formula & space group & case & theory & remark & isotropic ¹⁷⁷Hf hyperfine coupling a [MHz] & axial ¹⁷⁷Hf hyperfine coupling b (A∥ = a + 2b) [MHz] \\
\hline
ferroelectric orthorhombic hafnium(IV) oxide & - & complex of substitutional Al on the Hf site and substitutional Ti on the Hf site, charge 0, spin 1/2, about C1 symmetry, nucleus: Hf with 7 O at 2.02 to 2.26 Å, 2.23 Å from the atom with the most spin & PBEsol on HSE06 geometries & a lower, rearranged state exists; the electron may be partly the host's own; the isotropic part lacks core polarization & -8.37 & -0.20 \\
ordered Hf0.5Zr0.5O2 & Pc & complex of substitutional C on the O site and substitutional N on the O site, polar orthorhombic phase, Hf and Zr in alternate (001) planes, charge 0, spin 1/2, on the O site with 2 Hf and 2 Zr at a mean 2.19 Å and the O site with 2 Hf and 2 Zr at a mean 2.19 Å, about C1 symmetry, nucleus: Hf with 6 O at 2.02 to 2.26 Å and 1 N at 2.56 Å, 3.6 Å from the atom with the most spin & r2SCAN on HSE06 geometries & the isotropic part lacks core polarization & 29.1 & 2.59 \\
zircon-type hafnium(IV) silicate & - & substitutional Cu on the Hf site, charge 0, spin 3/2, about Cs symmetry, nucleus: Hf with 8 O at 2.08 to 2.27 Å, 3.85 Å from the atom with the most spin & PBEsol on HSE06 geometries & hardly checked against measurements for such a metal; a lower, rearranged state exists; the ground state is unsure; the isotropic part lacks core polarization & -4.39 & -0.22 \\